Simulation summary

| Compound | Symmetry | Theory | Remark | Computed bandgap energy [eV] |
|---|---|---|---|---|
| CoAlAm$_3$S$_7$ | P6$_3$, No. 173 | HSE06 | - | 0.57 |
| Ti4Nb2C3As3 | C2/c | r²SCAN | - | 0.00 |
| RbGa3(SeO3)2F6 | P63mc | HSE06 | - | 6.95 |
| CuOsF$_6$ | R$\bar{3}$, No. 148 | HSE06 | - | 0.46 |
| Hf$_2$ZrRu$_5$B$_2$ | P4/mbm, No. 127 | r²SCAN | - | 0.00 |
| Ca$_3$GeTe$_4$ | Pmn2$_1$, No. 31 | HSE06 | - | 2.03 |
| KCoInCl$_6$ | C2, No. 5 | HSE06 | - | 4.44 |
| NaCrGeSe3 | P21/m | HSE06 | - | 1.25 |
| KCeZnSe3 | Cmcm | HSE06 | - | 3.05 |
| K$_3$LiHg$_2$F$_9$ | P$\bar{3}$m1, No. 164 | r²SCAN | - | 0.00 |
| Dy$_3$(SeO$_3$)$_4$F | P6$_3$mc, No. 186 | HSE06 | 4f levels left out | 5.49 |
| Tl3Pu2ZrTe6 | C2/m | HSE06 | - | 0.49 |
| Na2LiNpI6 | R3 | HSE06 | - | 3.47 |
| C$_{18}$H$_{24}$N$_2$O$_4$Pd | P$\bar{1}$, No. 2 | HSE06 | - | 4.19 |
| Cs2RbHg3F12 | C2 | HSE06 | - | 1.24 |
| Rb$_2$TaBr$_5$Cl | I4mm, No. 107 | r2SCAN+rVV10 | - | 0.45 |
| double perovskite barium indium tantalate | - | GW (G0W0@r2SCAN) | - | 6.38 |
| Na$_2$GaF$_5$ | Cmcm, No. 63 | HSE06 | - | 8.08 |
| BiZnIn$_2$O$_6$ | R3, No. 146 | r²SCAN | - | 0.11 |
| TlWOCl$_4$ | C2/m, No. 12 | HSE06 | - | 0.73 |
| CaInCr$_2$O$_8$ | I$\bar{4}$m2, No. 119 | HSE06 | - | 1.93 |
| Fr$_2$KHoCl$_6$ | Fm$\bar{3}$m, No. 225 | HSE06 | 4f levels left out | 6.41 |
| Ta$_6$Mn$_5$Co | Immm, No. 71 | r²SCAN | - | 0.00 |
| Sr$_2$TiWO$_6$ | P$\bar{1}$, No. 2 | r2SCAN+U | - | 0.31 |